Computed values

We ran HSE06 ΔSCF on r²SCAN geometries on Cl on O's site in monoclinic ZrO2 [P21/c] (charge +3, on the O site with 3 Zr at 2.05 to 2.16 Å, atom: O with 1 Cl at 1.80 Å and 3 Zr at 2.21 to 2.39 Å, 1.8 Å from the defect) (remark: such values missed their lab check; metastable, as the same atoms form a lower defect) and found that its ΔEB(O 1s) relative to the same site in the perfect lattice is 2.18 eV and its O 1s BE shift referenced to the mean over O sites in the pristine host is 1.93 eV.
When a P–La defect pair (P_{Si}–La_{Zr}) in ZrSiO4 [I4_1/amd, No. 141] (charge 0, atom: O with 1 P at 1.53 Å, 1 Zr at 2.26 Å and 1 La at 2.51 Å, 1.5 Å from the defect) is calculated with HSE06 ΔSCF on r²SCAN geometries (remark: such values missed their lab check), the O 1s core-electron binding energy shift (ΔCEBE) relative to the pristine lattice is 0.87 eV.